First-principles data

Compound, System, Functional, Remark, Stable charge with the Fermi level at the VBM of 4H-SiC [e], Stable charge with the Fermi level at the CBM of 4H-SiC [e]
V_C near SiO2/4H-SiC on the polar (0001) and (000-1) faces, "0.6 Å into 4H-SiC from interface 2 (C face, (000-1), 4H-SiC/SiO2), site bonded to 4 Si", HSE06, one site in one model; shallow levels aren't counted; the defect moves or rebonds away from this site, 2, -1